| crystal | space group | case | method | remark | formation energy with Fermi level in mid gap [eV] |
|---|---|---|---|---|---|
| delafossite ScCuO2 | R-3m, No. 166 | antisite scandium on the copper sublattice (ScCu), in the growth that favours it most | r2SCAN with HSE06 band edges | - | 5.21 |
| InLi4AsO6 | C2, No. 5 | magnesium incorporated on the lithium sublattice (MgLi), site 2b at 0 0.82 0.5, in the growth that favours it most | r2SCAN with HSE06 band edges | - | -0.21 |
| Cu3SbSe3 | Pnma | Sb on Cu's site, site 4c at 0.21 0.25 0.05, in the growth that favours it most | r2SCAN with HSE06 band edges | further charges may be stable | 1.71 |
| Ga3AlP4 | I-42m | P vacancy, in the growth that favours it most | r2SCAN with HSE06 band edges | further charges may be stable | 2.81 |